PBEsol run on ordered Ge0.5Si0.5O2 (Cmmm, #65), at the lattice parameters of SnSiO4 finished: min. optical phonon freq. at Γ (imag. as negative) = 166.3 cm⁻¹
SevenNet-l3i5 (machine-learned potential) run on ordered Ti0.5Hf0.5GeSi (C2, #5) finished: compression modulus = 109 GPa
PBE run on YLuAl2O6 (I-42m, #121), at the lattice parameters of LaLuAl2O6 finished: average nearest-neighbor distance ⟨d_NN⟩ = 1.995 Å, average of the 12 shortest interatomic distances from the Y site = 2.670 Å
optB88-vdW run on cobalt (Fm-3m, #225) finished: magnetic moment per atom = 1.59 Bohr magnetons per atom; vs experiment: saturation moment per atom 1.7 μB (fcc, approximate value)
r2SCAN run on Mg4HfSiO8 (C2/m, #12) finished: lattice parameter a = 10.31 Å, lattice parameter b = 5.905 Å, cell length c = 5.964 Å, density = 4.826 g/cm³, average nearest-neighbor distance ⟨d_NN⟩ = 1.894 Å, β angle of the conventional unit cell = 125.1 deg
r2SCAN run on ZrSiO4 (Pmn21) finished: computed minimum direct energy gap = 3.066 eV
PBEsol run on Zr2RhAuSn2 (R3m, #160) finished: computed band gap E_g = 0.93 eV
PBE run on LiPtF6 (R-3, #148), +0.5% [0001] uniaxial strain finished: average volume per atom = 13.2 Å^3/atom
GFN1-xTB (tight binding) run on ordered In0.5Ga0.5N (R-3m, #166) finished: average volume per atom = 12.6 Å^3/atom
PBEsol run on SnSiO4 (Cmmm), -4.5% biaxial strain in the (100) plane, other dimensions held finished: elastic strain energy = 86.09 meV/atom, mean in-plane stress σ_∥ (positive = tensile) = -33.91 GPa
PBE run on Ta2NbSi6 (C222, #21) finished: maximum distance from Nb to its first-shell neighbors = 2.840 Å
MACE-MPA-0 (machine-learned potential) run on HfPtSe2Te2 (P2/m, #10), external pressure of 6 GPa finished: average volume per atom = 23.3 Å^3/atom
PBEsol run on CsKTeCl6 (F-43m, #216), +2% [110] uniaxial strain (remark: doubtful) finished: hole eff. mass (directional harmonic avg.) = 2.474 m₀
PBEsol run on ferroelectric lithium niobate (remark: doubtful) finished: electron band mass = 1.34 m₀
PBE run on CdZn2Te3 (P3m1, #156), -2% [1-100] uniaxial strain (remark: doubtful) finished: relative permittivity ε_r (electronic contribution, averaged over directions) = 9.156, zero-frequency electronic refractive index (directional average) = 3.026
MACE-MPA-0 (machine-learned potential) run on HfZrTi2S8 (Pmm2) finished: min. optical phonon freq. at Γ (imag. as negative) = -127.1 cm⁻¹
PW91 run on BiFe2SbO6 (Cm), +1% biaxial strain in the (100) plane finished: maximum local spin moment = 3.851 Bohr magnetons
PET-OMat-S (machine-learned potential) run on ordered Sn0.5Ge0.5Se2 (P-3m1, #164) (remark: doubtful: it includes the strain energy of another functional's geometry) finished: E_form = -0.20 eV per atom
PBEsol run on Mo3Ru6Ni (P3m1, #156), uniaxial strain ∥ [1-100]: +1.5%, transverse dimensions constant finished: average nearest-neighbor distance ⟨d_NN⟩ = 2.621 Å, minimum first-shell distance around Ru = 2.543 Å, maximum distance from Ru to its first-shell neighbors = 2.744 Å
PBEsol run on zinc-blende aluminum arsenide, -1.5% [111] uniaxial strain (remark: doubtful: the result may have an error that comes from the set-up or the analysis) finished: electron band mass = 0.31 m₀; vs experiment: unstrained AlAs (F-43m): electron mass 0.71 m_e (low temperature)
PBE run on In3Sb3P4As2 (Cm, #8) finished: average of the 4 shortest interatomic distances from the Sb site = 2.669 Å
PBEsol run on BaPbHf2O6 (P4/mmm, #123), external pressure of 7.5 GPa finished: electron band mass = 0.81 m₀
PBEsol run on KBiHf2O6 (Amm2, #38) finished: density = 8.363 g/cm³, average nearest-neighbor distance ⟨d_NN⟩ = 2.128 Å, lattice parameter a = 8.223 Å, lattice parameter b = 5.749 Å, cell length c = 5.890 Å, average of the 11 shortest interatomic distances from the Bi site = 2.792 Å
LDA run on Fe3Al (Fm-3m) finished: density of states within about 0.2 eV of the Fermi energy = 0.890 states/eV per atom, mean magnitude of the group velocity on the Fermi surface = 2.427 10⁵ m/s, spin polarization near the Fermi level = -35.90 %, maximum local spin moment = 2.329 Bohr magnetons; vs experiment: ordered moment 2.14 μB (for Fe, Fe I site)